First-principles data

InGeO3(10-10) (No. 162), 4.6 Å film by hybrid DFT (HSE06) → avg. NN distance rNN 1.839 angstrom, film thickness measured between the outermost atomic centers 2.985 angstrom, minimum interatomic distance 1.788 angstrom
CsVS2O8 (P-3), neutral V-on-S antisite, 36-atom cell by HISS → calculated highest occupied to lowest unoccupied eigenvalue gap 0.775 eV, net spin magnetisation per cell 5 μB, maximum site-projected spin moment 1.343 μB
FeAs, (001) film, about 9 Å thick, with Bi for the outermost As by DFT-PBEsol → avg. NN distance rNN 2.380 angstrom, z_max − z_min of the atomic positions 9.349 angstrom, first-neighbor distance from a substitutional site to the film's host atoms 2.735 angstrom
Li4HF3 (No. 221), V_F⁰, 32-atom cell by DFT (r2SCAN) → net spin magnetisation per cell 1 μB, maximum site-projected spin moment 0.011 μB